1. Ti4TaC4 (I4/m): r2SCAN, for its lowest face surface energy 1.85 J/m², WF 3.89 eV
2. FePt5Ga2 (Cmmm): r2SCAN, for its lowest face surface energy 1.58 J/m², WF 5.10 eV
3. RbCu₂TaTe₄ (Ama2): r2SCAN+rVV10, for its lowest face surface energy 0.21 J/m², ionisation potential (IP) of the facet 4.13 eV
4. Zr₂C (R3̄m): r2SCAN, for its lowest face surface energy 1.61 J/m², WF 4.43 eV
5. CaNdNi₄P₄ (P4/mmm): r2SCAN, for its lowest face surface energy 0.98 J/m², WF 3.70 eV
6. pyrochlore Y₂Ti₂O₇: r2SCAN, for its lowest face surface energy 1.30 J/m², ionisation potential (IP) of the facet 5.90 eV
7. Er₃Ni₆Si₂ (Im3̄m): r2SCAN, for its lowest face surface energy 1.76 J/m², WF 3.53 eV
8. BaSi (Cmcm): r2SCAN+rVV10, for its lowest face surface energy 0.40 J/m², WF 1.74 eV
9. PbNiO₃ (R3c): r2SCAN+U, for its lowest face surface energy 1.28 J/m², ionisation potential (IP) of the facet 6.55 eV
10. KCdGeAs2 (P-1): r2SCAN+rVV10, for its lowest face surface energy 0.37 J/m², ionisation potential (IP) of the facet 2.71 eV
11. Zr2Si (I4/mcm): r2SCAN, for its lowest face surface energy 2.07 J/m², WF 4.00 eV
12. Y₂O₂(O₂) (C2/m): r2SCAN, for its lowest face surface energy 0.99 J/m², ionisation potential (IP) of the facet 5.34 eV
13. LuPaTc2 (Fm-3m): r2SCAN, for its lowest face surface energy 1.50 J/m², WF 3.70 eV
14. Ba₃Fe₂O₆ (I4/mmm): r2SCAN, for its lowest face surface energy 0.43 J/m², ionisation potential (IP) of the facet 3.27 eV
15. NiAs-type TiAs (P63/mmc): r2SCAN, for its lowest face surface energy 1.29 J/m², WF 4.69 eV
16. Hf4Bi3Te (Pmmn): r2SCAN+rVV10, for its lowest face surface energy 0.26 J/m², WF 4.42 eV
17. MgOsO₄ (Cmmm): r2SCAN, for its lowest face surface energy 0.83 J/m², WF 5.91 eV
18. Cs₃AuGe₄ (Pmmn): r2SCAN+rVV10, for its lowest face surface energy 0.30 J/m², ionisation potential (IP) of the facet 1.14 eV
19. D019 Co3Pt (P63/mmc): r2SCAN, for its lowest face surface energy 2.09 J/m², WF 4.96 eV
20. Y₂S (P4/nmm): r2SCAN, for its lowest face surface energy 0.66 J/m², WF 2.96 eV
21. NiAs₂O₄ (P4₂/mbc): r2SCAN+U, for its lowest face surface energy 0.36 J/m², ionisation potential (IP) of the facet 6.25 eV
22. Sc₅In₂Bi₂ (Cmce): r2SCAN, for its lowest face surface energy 0.67 J/m², WF 4.22 eV
23. Y₄N₃ (R3̄m): r2SCAN, for its lowest face surface energy 1.10 J/m², WF 2.35 eV
24. HfNi₂Si₂ (I4/mmm): r2SCAN, for its lowest face surface energy 1.79 J/m², WF 4.50 eV
25. Ti2NbC3 (Pnma): r2SCAN, for its lowest face surface energy 1.63 J/m², WF 3.91 eV
26. Mn₃Co₃Ga₂ (R3m): r2SCAN, for its lowest face surface energy 2.01 J/m², WF 4.63 eV
27. La₂NiPt (Amm2): r2SCAN, for its lowest face surface energy 0.73 J/m², WF 2.38 eV
28. Ta₃AlB₈ (P6/mmm): r2SCAN, for its lowest face surface energy 1.13 J/m², WF 4.70 eV
29. Ni₂MnGa (I4/mmm): r2SCAN, for its lowest face surface energy 1.68 J/m², WF 4.69 eV
30. La₃PtSi₃ (Imm2): r2SCAN+rVV10, for its lowest face surface energy 0.77 J/m², WF 2.50 eV
31. Sc₃As₂ (Pnma): r2SCAN, for its lowest face surface energy 0.99 J/m², WF 3.50 eV